DFT results

crystal  space group  case  functional  Debye temperature derived from elastic moduli [K]
Cu2 Nb1  I4/mmm, tetragonal  on the lattice of MoCu2  HSE06  316.1
BaZnCdGa2  Imm2  -  r2SCAN  251.5
Ni5AuIn2  I4/mmm  -  PBEsol  339.2
Fe1 Mn1 Ni1 Pd1  Pmmm, orthorhombic  -  PET-OMat-S (machine-learned potential)  357.3
Br1 P1 Pb1 Sr1  R3m, rhombohedral  -  N12  160.6
Al4 N1 P2 Sb1  Amm2, orthorhombic  -  PET-OMat-S (machine-learned potential)  416.9
HfPtO4  Cmmm  started as Cmmm  SevenNet-0+D3(BJ) (machine-learned potential)  377.4
S5 Te1 Zn6  P31m, trigonal  -  PBEsol  318.0
Mg1 N4 Si1 Y2  I-42m, tetragonal  -  PBEsol  380.0
Al2 Cu2 In1 Sc2 Sn1  Cmmm, orthorhombic  -  HSE06  374.7
Ni1 Pt2 Ta1  Pmmn, orthorhombic  -  PBEsol  330.0
Cu1 Ir2 Pt1  P4/mmm, tetragonal  -  rVV10  321.6